DFT results

Task: estimate the RPBE//rev-vdW-DF2 result for atomic chlorine adsorbed on rhodium (211) with chlorine preadsorbed at 3.7 atoms/nm² (1.07 nm² cell) (remark: the same calculation in rev-vdW-DF2 missed its lab check on clean surfaces).
Answer: adsorption energy ΔE_ads (exothermic negative) -2.65 eV and shift in adsorption energy vs. the clean surface (positive if weaker) 0.75 eV

Task: estimate the transition-state theory on PBE0-D3(BJ) on r²SCAN+rVV10 geometries result for one triplet O2 molecule in amorphous Si2N2O (remark: not checked against measurements; a learned potential made the glass; the search can miss sites where the gas takes an electron or reacts; for the intact gas, which may also react with the glass; uncertain by an order of magnitude or more; a real film may be far more permeable; in some cells the gas is partly an ion, which semilocal DFT favours, or the gas reacts beyond the saddle, or another electronic state may be lower, or some of the gas's spin passes to the glass).
Answer: log10 P (P in mol m⁻¹ s⁻¹ Pa⁻¹, dilute gas, 25 °C, median of 5 cells) -79.8, log10 P (P in mol m⁻¹ s⁻¹ Pa⁻¹, dilute gas, 200 °C, median of 5 cells) -56.2, log10 P (P in mol m⁻¹ s⁻¹ Pa⁻¹, dilute gas, 400 °C, median of 5 cells) -44.2 and log10 P (P in mol m⁻¹ s⁻¹ Pa⁻¹, dilute gas, 900 °C, median of 5 cells) -31.9